Computed values

r2SCAN meta-GGA gives Ti3Pd5 (space group P4/mmm) (+1.6% biaxial strain in the (110) plane, other dimensions held) a DOS near E_F (about ±0.2 eV) of 0.656 states/eV per atom, an elastic strain energy of 9.543 meV per atom and a half-trace of the in-plane stress tensor (compression negative) of 5.909 GPa.